DFT results

Calculations on the reaction Br* + H* → HBr(g) (recombinative desorption) at the two atoms of one dimer (Ge-Br and Ge-H) on otherwise H-covered Si(001) with a (2×1) reconstruction (2.36 nm² cell) with r2SCAN+rVV10 (remark: the saddle may be that of another motion) yield a zero-point vibrational energy correction to the barrier height of -0.05 eV.
With r2SCAN+rVV10, we obtain for the reaction In (adatom) + Sb (top layer) → In (top layer) + Sb (adatom) (an adatom's exchange into the top layer) on clean Sb-terminated Si(001)-(2×1) (2.36 nm² cell) (remark: its electronic state is in doubt) a zero-point vibrational energy correction to the barrier height of 0.00 eV and a zero-point vibrational contribution to the energy of reaction of 0.01 eV.
Calculations on the etch step (*O)2Si(OH)2 + HCOOH(g) → (*O)Si(OCHO)(OH)2 + *OH (HCOOH breaking the Si-O back bond) on α-quartz SiO2(0001) surface with 9.7 geminal OH groups per nm² (1.44 nm² cell) with r2SCAN+rVV10 yield a change in zero-point energy from the adsorbed reactant to the transition state of 0.00 eV, a ΔZPE (separated reactants → TS) of 0.05 eV, a ΔE_ZPE of adsorption into the pre-reaction state of 0.05 eV and a ZPE correction to the reaction energy (separated reactants → product) of 0.04 eV.
Calculations on the reaction As (second layer) + Ge (top layer) → As (top layer) + Ge (second layer) (direct exchange between the top two layers; the two bonded atoms swap places directly, with no adatom or vacancy to help) on clean Ge-terminated Si(001)-(2×1) (2.36 nm² cell) with r2SCAN+rVV10 (remark: its electronic state is in doubt) yield a zero-point vibrational energy correction to the barrier height of -0.02 eV.
Calculations on the reaction SiH2Cl2(g) → SiHCl2* + H* (dissociative adsorption) at two neighbouring rebonded atoms at a step's foot (bare Si and bare Si) on otherwise H-covered Si(001)-2×1 with rebonded SB steps (4.73 nm² cell) with r2SCAN+rVV10 yield a difference in zero-point energy between the transition state and the adsorbed state of -0.04 eV, a ZPE(TS) − ZPE(separated reactants) of -0.04 eV, a ZPE(adsorbed state before reaction) − ZPE(separated reactants) of 0.00 eV and a zero-point energy correction to the reaction energy from the separated reactants to the product of 0.02 eV.
Calculations on the ligand transfer F* + BCl3 → Cl* + BFCl2, which hands Cl to a top Sn atom (originally bonded to 5 O and 1 F) on fluorinated rutile SnO2(110) (9.3 F/nm²) (1.29 nm² cell) with r2SCAN+rVV10 (remark: its electronic state is in doubt; sensitive to the slab's thickness) yield a ZPVE correction to the activation barrier from the adsorbed state of -0.01 eV and a ΔZPE of the transition state relative to the separated reactants of 0.01 eV.
With r2SCAN+rVV10, we obtain for the reaction N-AlMe2* + H → N-AlMe(CH2)* + H2 (hydrogen abstraction by a radical; following N-H* + AlMe3 → N-AlMe2* + CH4; the grafted Al is bonded to one N and one NH2 of the surface) on AlN(10-10) with every surface Al capped by one NH2 and every surface N by one H (0.93 nm² cell) a ZPE(TS) − ZPE(adsorbed reactants) of -0.06 eV, a ΔZPE (separated reactants → transition state) of -0.05 eV and a reaction zero-point energy change ΔZPE (infinitely separated reactants to infinitely separated products) of -0.08 eV.
With r2SCAN+rVV10, we obtain for the reaction PH3(g) → PH2* + H* (dissociative adsorption; PH2 goes to the Ga atom and H to the As atom) at a threefold atom at the trench's edge and the dimer atom that it bears (bare Ga and bare As) on GaAs(001)-β2(2×4), clean (2.55 nm² cell) a difference in zero-point energy between the transition state and the adsorbed state of -0.11 eV, a ZPE(TS) − ZPE(separated reactants) of -0.03 eV, a ZPE(adsorbed state before reaction) − ZPE(separated reactants) of 0.07 eV and a zero-point energy correction to the reaction energy from the separated reactants to the product of 0.03 eV.
With r2SCAN+rVV10, we obtain for the reaction O-H* + SnMe4 → O-SnMe3* + CH4 (first ligand exchange) on hydroxylated wurtzite ZnO(0001) with 5.6 bridging OH/nm² (1.08 nm² cell) (remark: the polar slab has an unscreened field) a difference in zero-point energy between the transition state and the adsorbed state of -0.02 eV, a ZPE(TS) − ZPE(separated reactants) of -0.02 eV, a ZPE(adsorbed state before reaction) − ZPE(separated reactants) of 0.00 eV and a change in the reaction energy on including ZPE, for separated reactants going to separated products of -0.04 eV.
With r2SCAN+rVV10, we obtain for the reaction As (adatom) + Si (top layer) → As (top layer) + Si (adatom) (an adatom's exchange into the top layer) on clean Si(001)-(2×1) under −1.5% biaxial strain (2.29 nm² cell) a zero-point vibrational energy correction to the barrier height of -0.02 eV and a zero-point vibrational contribution to the energy of reaction of -0.01 eV.
Calculations on the reaction In(CH3)2* → InCH3* + CH3* (decomposition of an adsorbed fragment; the group's CH3 moves to a surface Ga atom that is three or more bonds from its site, and its In atom bonds to a surface N atom that is two bonds from its site) at two bonded surface atoms (Ga-H and N-In(CH3)2) on otherwise adsorbate-free GaN(10-10) surface (1.32 nm² cell) with r2SCAN+rVV10 (remark: the surface rearranged as it relaxed) yield a zero-point vibrational energy correction to the barrier height of -0.01 eV and a zero-point vibrational contribution to the energy of reaction of 0.03 eV.
Calculations on the ligand transfer F* + HCl → Cl* + HF, which hands Cl to the added Al atom (originally bonded to 5 F) on α-AlF3(01-12) with one added AlF3 unit (1.92 nm² cell) with r2SCAN+rVV10 yield a ZPVE correction to the activation barrier from the adsorbed state of -0.05 eV, a ΔZPE of the transition state relative to the separated reactants of 0.00 eV, a ZPE correction to E_ads before reaction of 0.05 eV and a zero-point correction to ΔEr, non-interacting reactants to non-interacting products of 0.04 eV.
With r2SCAN+rVV10, we obtain for the etch step *Ti + *OH + HBr(g) → *Ti-Br + H2O(g) (HBr turning OH into H2O) on hydroxylated anatase-phase TiO2(001) at a terminal OH density of 4.7 nm⁻² (1.28 nm² cell) (remark: the saddle covers only a later part of the step) a ΔE_ZPE for the forward barrier, taken from the beginning of the path of 0.06 eV and a ΔZPE of the transition state relative to the separated reactants of 0.11 eV.
With r2SCAN+rVV10, we obtain for the reaction H* + H* → H2(g) (recombinative desorption) at neighbouring atoms of two dimers in one row (Si-H and Ge-H) on H-terminated Si0.75Ge0.25(001)-(2×1) at the in-plane lattice parameter of Si (−1.0% strain) (2.36 nm² cell) (remark: one random arrangement of the alloy) a zero-point vibrational energy correction to the barrier height of -0.09 eV and a ZPE correction to the reaction energy, with separated products as the final state of -0.15 eV.
Calculations on the etch step (*N)2(*NH)GeF + HF(g) + H2O(g) → (*N)2GeF2···*NH2 + H2O(g) (HF adding across the Ge-N back bond (to *NH), with H2O as the proton's relay; Ge in place of the reacting Si atom) on β-Si3N4(0001) with surface group densities of 6.0 nm⁻² for NH2 and 6.0 nm⁻² for NH (1.50 nm² cell) with r2SCAN+rVV10 yield a change in zero-point energy from the adsorbed reactant to the transition state of -0.12 eV, a ΔZPE (separated reactants → TS) of 0.07 eV, a zero-point correction ΔE_ZPE to the adsorption energy of the co-adsorbed reactant pair of 0.19 eV and a ZPVE term in ΔEr (sep. reactants → sep. products) of 0.14 eV.
Calculations on the reaction H* + H* → H2(g) (recombinative desorption) at neighbouring atoms of two dimers in one row (Ge-H and Ge-H) on H-covered Ge(001)-2×1 with one As atom in place of the first atom's dimer partner (no H on As, 2.56 nm² cell) with r2SCAN+rVV10 yield a zero-point vibrational energy correction to the barrier height of -0.07 eV and a ZPE correction to the reaction energy, with separated products as the final state of -0.14 eV.
Calculations on the reaction MoCl3* → MoCl2* + Cl* (further dissociation; following MoCl5 → MoCl4* + Cl* and then MoCl4* → MoCl3* + Cl*; the grafted Mo is bonded to four Ru of the surface) on clean ruthenium (0001) surface (1.01 nm² cell) with r2SCAN+rVV10 (remark: other bonds change too) yield a ZPVE correction to the barrier height, referenced to the path's starting point of 0.00 eV.
With r2SCAN+rVV10, we obtain for the etch step CF3I(g) → CF3 (on 2 Mg and 1 O) + I (on 2 Mg) (CF3I breaking its C-I bond) on clean MgO(100) surface (1.41 nm² cell) a change in zero-point energy from the adsorbed reactant to the transition state of -0.04 eV, a ΔZPE (separated reactants → TS) of -0.03 eV, a ΔE_ZPE of adsorption into the pre-reaction state of 0.01 eV and a ZPE correction to the reaction energy (separated reactants → product) of 0.05 eV.
With r2SCAN+rVV10, we obtain for the etch step *HfF5 + *O + HF(g) + HF(g) → *HfF5-F + *O-H + HF(g) (HF splitting its H-F bond over HfF5 and O, with a second HF as the proton's relay) on fluorinated (-111) facet of m-HfO2 carrying 18.3 F per square nanometre (1.31 nm² cell) (remark: other bonds change too; the surface is metastable, as it has a lower form) a ZPVE correction to the activation barrier from the adsorbed state of -0.10 eV and a ΔZPE of the transition state relative to the separated reactants of 0.06 eV.
Calculations on the reaction Ta(NMe2)5 → Ta(NMe2)4* + NMe2* (dissociative adsorption) on bare Ir(111) (1.02 nm² cell) with r2SCAN+rVV10 (remark: crowded by its periodic images) yield a difference in zero-point energy between the transition state and the adsorbed state of -0.02 eV and a ZPE(TS) − ZPE(separated reactants) of -0.03 eV.
With r2SCAN+rVV10, we obtain for the reaction H2(g) + CH3* → H* + CH4(g) (exchange with a surface group; the molecule's H atom bonds to the surface group's C atom, and the rest of the molecule stays on the surface) at a surface In atom on otherwise adsorbate-free InP(001) in the 2×4 mixed-dimer structure (a neighbouring P bears H, 2.77 nm² cell) a difference in zero-point energy between the transition state and the adsorbed state of 0.00 eV, a ZPE(TS) − ZPE(separated reactants) of 0.06 eV, a ZPE(adsorbed state before reaction) − ZPE(separated reactants) of 0.06 eV and a change in the reaction energy on including ZPE, for separated reactants going to separated products of 0.14 eV.
Calculations on the reaction CH3* + H* → CH4(g) (recombinative desorption) at two neighbouring top atoms (Si-CH3 and Si-H) on otherwise H-terminated 4H-SiC(0001) (0.98 nm² cell) with r2SCAN+rVV10 yield a zero-point correction to the activation barrier of -0.09 eV and a zero-point correction to the reaction energy (to the separated products) of -0.04 eV.
Calculations on the ligand transfer F* + SiCl4 → Cl* + SiFCl3, which hands Cl to a top Al atom (originally bonded to 2 O and 2 F) on (0001) surface of fluorinated α-Al2O3, 10.2 F atoms/nm² (1.37 nm² cell) with r2SCAN+rVV10 (remark: the starting site has a lower form) yield a ZPVE correction to the activation barrier from the adsorbed state of -0.01 eV, a ΔZPE of the transition state relative to the separated reactants of 0.01 eV, a ZPE correction to E_ads before reaction of 0.02 eV and a zero-point correction to ΔEr, non-interacting reactants to non-interacting products of 0.00 eV.
Calculations on the reaction Si3H8(g) + H* → SiH3* + Si2H6(g) (exchange with a surface group; the molecule's Si atom gives one of its own H atoms to the leaving group, and takes the surface's) at a surface Ge atom on hydrogen-passivated germanium (001) surface with 2×1 periodicity (2.56 nm² cell) with r2SCAN+rVV10 yield a difference in zero-point energy between the transition state and the adsorbed state of -0.05 eV, a ZPE(TS) − ZPE(separated reactants) of -0.02 eV, a ZPE(adsorbed state before reaction) − ZPE(separated reactants) of 0.04 eV and a change in the reaction energy on including ZPE, for separated reactants going to separated products of 0.01 eV.
With r2SCAN+rVV10, we obtain for the ligand transfer O* + SiF4 → O-SiF3* + F*, which hands F to a top Ga atom (originally bonded to 3 O) on adsorbate-free β-Ga2O3(010) (1.37 nm² cell) (remark: the saddle covers only a later part of the step; the surface is metastable, as it has a lower form) a ZPVE correction to the activation barrier from the adsorbed state of -0.01 eV and a ΔZPE of the transition state relative to the separated reactants of 0.03 eV.
Calculations on the reaction GeH4(g) → GeH3* + H* (dissociative adsorption; GeH3 goes to the Ge atom and H to the Sn atom) at the two atoms of one dimer (bare Ge and bare Sn) on otherwise H-covered Ge(001) with a (2×1) reconstruction (2.56 nm² cell) with r2SCAN+rVV10 yield a difference in zero-point energy between the transition state and the adsorbed state of -0.14 eV, a ZPE(TS) − ZPE(separated reactants) of -0.11 eV and a ZPE(adsorbed state before reaction) − ZPE(separated reactants) of 0.03 eV.
Calculations on the reaction PH3(g) + H* → PH2* + H2(g) (exchange with a surface group; the two bonds swap partners) at a surface Si atom on hydrogen-passivated silicon (001) 2×1 surface with one buried P atom just under the reaction site (2.36 nm² cell) with r2SCAN+rVV10 yield a difference in zero-point energy between the transition state and the adsorbed state of -0.16 eV, a ZPE(TS) − ZPE(separated reactants) of -0.11 eV, a ZPE(adsorbed state before reaction) − ZPE(separated reactants) of 0.05 eV and a change in the reaction energy on including ZPE, for separated reactants going to separated products of -0.10 eV.
With r2SCAN+rVV10, we obtain for the reaction BH3(g) → BH2* + H* (dissociative adsorption) at the two atoms of one dimer (bare Si and bare Si) on adsorbate-free Si(001)-(2×1) with one Sn atom immediately below the reaction site (2.36 nm² cell) a difference in zero-point energy between the transition state and the adsorbed state of -0.05 eV, a ZPE(TS) − ZPE(separated reactants) of 0.06 eV, a ZPE(adsorbed state before reaction) − ZPE(separated reactants) of 0.10 eV and a zero-point energy correction to the reaction energy from the separated reactants to the product of 0.07 eV.
Calculations on the reaction GeH4(g) → GeH3* + H* (dissociative adsorption) at the two atoms of one dimer (bare Ge and bare Ge) on clean Ge0.875Sn0.125(001)-(2×1) strained to Ge (−1.9%) (2.56 nm² cell) with r2SCAN+rVV10 (remark: one random arrangement of the alloy) yield a difference in zero-point energy between the transition state and the adsorbed state of -0.05 eV, a ZPE(TS) − ZPE(separated reactants) of -0.03 eV, a ZPE(adsorbed state before reaction) − ZPE(separated reactants) of 0.02 eV and a zero-point energy correction to the reaction energy from the separated reactants to the product of 0.03 eV.
With r2SCAN+rVV10, we obtain for the reaction Si2H6(g) → Si2H5* + H* (dissociative adsorption; Si2H5 goes to the Ga atom and H to the Si atom) at the two atoms of one dimer (bare Si and bare Ga) on clean Si(001)-2x1 (2.36 nm² cell) a difference in zero-point energy between the transition state and the adsorbed state of -0.01 eV, a ZPE(TS) − ZPE(separated reactants) of -0.01 eV and a ZPE(adsorbed state before reaction) − ZPE(separated reactants) of 0.00 eV.